We ran rev-vdW-DF2 on the (100) surface of AlTi₄ (Imma, orthorhombic) (4.4 Å thick) (remark: doubtful: it includes the strain energy of another functional's geometry) and found that its E_surf is 2.01 J m-2.
We ran MACE-MPA-0 (machine-learned potential) on the (112̄0) surface of Al₄AsSb₃ (P3m1, trigonal) (6.4 Å thick) and found that its E_surf is 0.42 J m-2.
We ran SevenNet-0 (machine-learned potential) on the (112̄0) surface of CdS (R3m, rhombohedral) (10.3 Å thick) and found that its E_surf is 0.35 J m-2.
When the (101) surface of Ir2PdGa3 (P4/mmm) (14.0 Å film) is calculated with OFR2 (remark: doubtful: it includes the strain energy of another functional's geometry), the E_surf is 1.77 J m-2.
When the (010) surface of RuNbP (Pnma, orthorhombic) (7.4 Å thick) is calculated with GGA-PBEsol, the E_surf is 2.93 J m-2.
When the (11-20) surface of LiZrSe2 (P-3m1) (11.0 Å film) is calculated with DFT-LDA (remark: doubtful: it includes the strain energy of another functional's geometry), the E_surf is 0.89 J m-2.
We ran r²SCAN+SOC on the (112̄0) surface of GaZnAg₂Sc₄ (R3̄m, rhombohedral) (4.7 Å thick) (remark: doubtful: it includes the strain energy of another functional's geometry) and found that its E_surf is 1.33 J m-2.
When the (100) surface of VYGe (P4/nmm, tetragonal) (5.8 Å thick) is calculated with r2SCAN meta-GGA (remark: doubtful), the E_surf is 1.66 J m-2.
We ran HSE06 hybrid DFT on the (001) surface of NiV2O6 (C2/c) (10.6 Å film) and found that its E_surf is 0.74 J m-2.
We ran HSE06 hybrid DFT on the (101̄1) surface of Hf₂CN₄ (P3̄m1, trigonal) (5.7 Å thick) and found that its E_surf is 0.88 J m-2.
When the (110) surface of AuTa₃ (P4/mmm, tetragonal) (9.5 Å thick) is calculated with GGA-PBEsol, the E_surf is 2.33 J m-2.
When the (001) surface of Y2OS2 (P21/c) (6.7 Å film) is calculated with SevenNet-0 (machine-learned potential), the E_surf is 0.73 J m-2.
When the (001) surface of Sc2FeC2 (C2/m) (10.8 Å film) is calculated with HSE06 hybrid DFT (remark: doubtful: it includes the strain energy of another functional's geometry), the E_surf is 2.27 J m-2.
We ran PET-MAD-S 1.6 (machine-learned potential) on the (110) surface of Cu₅Au₄Pt (P4/mmm, tetragonal) (7.9 Å thick) and found that its E_surf is 1.45 J m-2.
When the (010) surface of Ga2AlP3 (Cc) (17.3 Å film) is calculated with SCAN (remark: doubtful: it includes the strain energy of another functional's geometry), the E_surf is 1.02 J m-2.
When the (100) surface of H2MnOCl2 (Pnma) (8.9 Å film) is calculated with r2SCAN meta-GGA, the E_surf is 0.23 J m-2.